## MoCo2Pt (space group I-4m2), (100) surface, 3.7 Å film
GGA-PBEsol results
remark: doubtful: this method may have relaxed the cell to another structure than the given one
density of states within about 0.2 eV of the Fermi energy: 1.300 states/eV per atom
spin polarization around the Fermi energy: -30.15 %
highest spin moment of any atom: 1.340 μ_B

## Cs4RhO4 (space group I4/m, No. 87)
r²SCAN results
remark: not the ground state
net spin moment: 0.33 μB per atom

## Cs3MnI5 (space group I4/mcm, No. 140)
r²SCAN results
lattice parameter a: 10.28 Å
unit cell dimension c: 16.64 Å

## Cs2LiSb (space group Cmcm, No. 63), (010) slab, 17.5 Å thick layer
GGA-PBEsol results
calculated direct band gap: 0.446 eV

## LiCu2SbS4 (space group Pc, No. 7)
HSE results
calculated Eg: 1.05 eV

## MgGa2Se2Te2 (space group C2), In substituting for Mg, 1 in 5
BEEF-vdW results
remark: doubtful: it includes the strain energy of another functional's geometry
energy of substitution: 1.85 eV

## Sc2TiZn3 (space group P4/mmm, No. 123), (110) slab, 6.9 Å thick layer
HSE results
electron work function: 3.97 eV

## HfTi5Nb2N8 (space group I4/mmm, No. 139)
WC results
density of states within about 0.4 eV of the Fermi energy: 0.452 states/eV per atom

## Cs2VF4 (space group I4/mmm, No. 139), (001) slab, 14.6 Å thick layer
HSE results
remark: not the ground state
mean NN distance: 2.370 Å
geometric slab thickness excluding atomic radii: 11.87 Å
minimum nearest-neighbour distance: 2.070 Å

## MgNiP (space group P63/mmc, No. 194), sulfur at the phosphorus position, 1 of 8 replaced
r²SCAN results
energy of substitution: -0.46 eV

## WSTe, bismuth at the tellurium position in a sheet, 1 of 12 replaced
GGA-PBEsol results
IP: 4.71 eV

## CaZnIn (space group Pnma, No. 62), neutral indium on the zinc site, 24-atom supercell
r²SCAN results
mean radial displacement of the defect's first coordination shell (positive outward): 0.060 Å
largest displacement of a host atom: 0.123 Å

## Mn3Ge (space group Pm-3m, No. 221), (311) slab, 5.4 Å thick layer
HSE results
remark: doubtful: it includes the strain energy of another functional's geometry
surface formation energy: 1.02 J m⁻²

## NbS2Br2 (space group C2/m)
rVV10 results
calculated Eg: 1.26 eV

## Cd4S2SeTe (space group Amm2, No. 38)
rVV10 results
remark: doubtful: it includes the strain energy of another functional's geometry
heat of formation: -0.56 eV/atom

## Au2GeBi2 (space group P-1, No. 2), (010) slab, 18.0 Å thick layer
GGA-PBEsol results
density of states within about 0.2 eV of the Fermi energy: 0.423 states/eV per atom